Simulation summary

r2SCAN predicts that migration of the H interstitial in titanium disilicide (Cmcm) (at the highest-energy saddle point for 3D diffusion, H coordinated by 2 Si) has a shortest H-Si interatomic distance of 1.56 Å, a distance from H to the nearest ideal Si lattice site of 1.25 Å and a jump length of H of 1.91 Å.